{"formula": "α-quartz SiO2", "case": "pair made of Na at an interstitial site and substitutional Al on the Si site (Na_i–Al_Si), charge -1, spin 1/2, about C1 symmetry, nucleus: Na with 6 O at 2.19 to 2.43 Å, part of the defect, 2.7 Å from the atom with the most spin", "xc": "HSE06", "remark": "this charge is never the stable one; the isotropic part lacks core polarization", "smallest-magnitude principal value of the ²³Na hyperfine tensor [MHz]": 8.03, "²³Na HFC principal value A_i (middle in magnitude) [MHz]": 8.12, "largest-magnitude principal value of the ²³Na hyperfine tensor [MHz]": 9.45}